| compound | case | functional | remark | result |
|---|---|---|---|---|
| adsorbed Al(C₂H₅)₃I + adsorbed Cu → adsorbed Al(C₂H₅)₂I + adsorbed Cu(C₂H₅) on Al-terminated θ-CuAl₂(001) | - | r2SCAN+rVV10//rev-vdW-DF2 | this method puts whole depositions too far uphill; the surface itself rearranges | ΔE_rxn (species adsorbed separately) -0.28 eV |
| amorphous Si3N4 with 4.3 NH2 and 4.3 NH per nm² | reaction N-H* + Ru(EtCp)(dmpd) → N-Ru(EtCp)* + Hdmpd (Ru(EtCp)(dmpd) = (2,4-dimethylpentadienyl)(ethylcyclopentadienyl)ruthenium) at a full inhibitor layer of acetylacetone (enol) (bound by Hacac + NH2* → C5H7O2* + NH3; 3.4 per nm²), less one molecule per cell,, 1.16 nm² cell | rev-vdW-DF2//r2SCAN+rVV10 | not checked against measurements; its edge-sharing tetrahedra may be unusually reactive; one patch of a glass that a learned potential made; the slab has a lower form | ΔE_rxn (separated reactants → adsorbed products) 2.07 eV |